formula & space group & case & method & remark & result \\
\hline
β-Si3N4 & P63/m & Mn on Si's site, charge -1, spin 2, about Cs symmetry, nucleus: Si with 4 N at 1.67 to 1.75 Å, 3.08 Å from the atom with the most spin, mean of 4 alike & HSE & - & Voronoi spin population of the atom 0.014 electrons; s-projected spin magnetization within the atom's PAW sphere 0.002 electrons; p-orbital spin population in the atom's PAW sphere 0.004 electrons; atomic d spin population ρ_d (PAW sphere) 0.004 electrons \\
monoclinic HfO2 & P21/c & Si on Hf's site next to interstitial O, charge -1, spin 1/2, about C1 symmetry, nucleus: Hf with 8 O at 2.06 to 2.37 Å, 2.16 Å from the atom with the most spin & HSE & this charge is never the stable one & Voronoi spin population of the atom -0.010 electrons; p-orbital spin population in the atom's PAW sphere -0.001 electrons; atomic d spin population ρ_d (PAW sphere) -0.008 electrons \\
diamond cubic Si & Fd-3m & interstitial C, charge -1, spin 1/2, about Cs symmetry, nucleus: Si with 4 Si at 2.36 to 2.44 Å, 5.72 Å from the atom with the most spin & HSE & - & Voronoi spin population of the atom 0.039 electrons; s-projected spin magnetization within the atom's PAW sphere 0.008 electrons; p-orbital spin population in the atom's PAW sphere 0.012 electrons \\
3C-CSi & F-43m & O–vacancy complex (OC–VSi), 3C polytype, charge -1, spin 1/2, about Cs symmetry, nucleus: Si with 4 C at 1.83 to 1.91 Å, 1.83 Å from the atom with the most spin & r²SCAN on HSE06 geometries & - & Voronoi spin population of the atom 0.003 electrons \\
α-quartz O2Si & P3_221 & Mg–F complex (Mg_Si–F_i), charge -2, spin 1/2, about C1 symmetry, nucleus: Si with 4 O at 1.59 to 1.62 Å, 3.25 Å from the atom with the most spin & PBEsol on HSE06 geometries & - & Voronoi spin population of the atom 0.000 electrons \\